[r2SCAN+rVV10] Pb3Hf2O7 in I4/mmm, at 1.5 GPa: theoretical minimum direct band gap = 2.429 eV
[DFT-r2SCAN] Cu2ScGaO4 in #164: V/N = 12 Å³ per atom
[optB88-vdW] disodium tungstate in #63: hole eff. mass (directional harmonic avg.) = 4.029 mₑ
[PBE+D3(BJ)] WHf3S8 in Imm2: volumetric mass density = 6.704 g/cm3, nearest-neighbor distance averaged over all atoms = 2.474 Å, a = 3.394 Å, unit cell dimension b = 23.92 Å, lattice constant c = 5.955 Å, average Hf-site bond length (6 nearest neighbors) = 2.539 Å
[revPBE] SrRh2 in Fd-3m: E_form = -0.2 eV atom⁻¹
[SevenNet-0 (machine-learned potential)] Sb2POI in P4/nmm (remark: without LO-TO splitting): highest phonon wavenumber at q = 0 (without LO–TO splitting) = 399 cm-1
[MACE-MPA-0 (machine-learned potential)] TaSi3C2Ge2 in #156: E_form = 0.1 eV atom⁻¹
[DFT-HSE06] Ga2AlSb3 in #156: theoretical E_g = 0.6 eV
[PET-OMAD-S (machine-learned potential)] NiAl7 in #139, (001) plane strained biaxially by +3.6%: V/N = 15 Å³ per atom
[PET-OMAD-S (machine-learned potential)] Hf2Ti5N7 in #71: bulk modulus K = 255 GPa
[HSEsol] Ba2TiSnO6 in Amm2, +2.4% uniaxial strain along [001]: theoretical minimum direct band gap = 4.134 eV
[HSEsol] beta-K2CO3 in C2/c: theoretical minimum direct band gap = 5.446 eV
[PET-OMAD-S (machine-learned potential)] Hf3Ta2Nb2N7 in #160: V/N = 11 Å³ per atom
[DFT-PBE] CdZnSe2 in #160: volumetric mass density = 5.247 g/cm3, nearest-neighbor distance averaged over all atoms = 2.533 Å, a = 4.208 Å, lattice constant c = 20.79 Å, average Se-site bond length (4 nearest neighbors) = 2.587 Å
[DFT-PBEsol] Sc3Al5N8 in #8, keeping the Ga3Al5N8 lattice: hole eff. mass (directional harmonic avg.) = 3.323 mₑ
[DFT-PBEsol] HfSnGe2O8 in #35, (010) plane strained biaxially by -2.4%: maximum first-shell bond length around oxygen = 2.057 Å, strain perpendicular to the (010) plane = 0.784 %
[GW (G₀W₀@PBE)] cubic hafnia: theoretical E_g = 5.2 eV [experiment: HfO2 (phase not stated): band gap 5.8 eV (approximate)]
[rev-vdW-DF2] silicon dioxide in #9, [010] axis strained by -3.6%, remaining dimensions unchanged: m_e* = 0.52 mₑ [experiment: SiO2 (amorphous): electron mass 0.5 m_e (film, tunnelling effective mass, thermally grown thin oxide, Fowler-Nordheim tunnelling)]
[PW91] AgIn5S8 in #216, biaxially strained by +2% in the (001) plane, cell otherwise fixed: theoretical E_g = 0.0 eV [experiment: unstrained AgIn5S8 (Fd-3m): band gap 1.8 eV (300 K)]
[PBE+D3(BJ)] Zr4S5SeTe2 in P3m1, at 2 GPa (remark: doubtful: a label or description may not fit the structure that was computed): average distance from the Zr site to its first coordination shell = 2.572 Å
[MACE-MPA-0 (machine-learned potential)] ZrVH4 in #166: E_form = -0.4 eV atom⁻¹
[DFT (LDA)] cadmium silicon arsenide in #122, keeping the ZnSiAs2 lattice: hole eff. mass (directional harmonic avg.) = 0.167 mₑ
[DFT-PBEsol] KYSn2O6 in #38, starting from the Amm2 structure: V/N = 13 Å³ per atom
[revPBE+D3(BJ)] Li2ClBr in P3m1, +1% biaxial strain in the (0001) plane: strain energy per atom = 0.470 meV per atom, mean in-plane stress σ_∥ (positive = tensile) = 0.366 GPa